Ta2O5 in Pbam; PBEsol+U; calculated band-gap energy 2.84 eV [observed: Ta2O5 (phase not stated): band gap 4.0 eV (approximate)]